copper in Fm-3m, #225, Co_Cu–S_Cu defect pair, separated by 3.59 Å, their lattice sites by 3.57 Å, 4 host atoms adjacent to both, 108-site supercell | r2SCAN (remark: a lower filling of the d orbitals may be missing) | atomic magnetic moment of cobalt 1.89 μB | atomic magnetic moment of sulfur 0.00 μB
trimolybdenum silicide in Pm-3n, #223, Co_{Si} center | RPBE on r²SCAN geometries | atomic magnetic moment of cobalt 0.88 μB